{"formula": "Heusler GaMnCo₂", "case": "As_Mn defect, 25% As", "xc": "HSE06", "DOS within ~0.4 eV of EF [states/eV per atom]": 0.461, "near-EF spin polarization [%]": -51.63, "net spin magnetization integrated over the cell [μ_B]": 24.31, "largest local spin magnetic moment μ_spin [μ_B]": 3.944}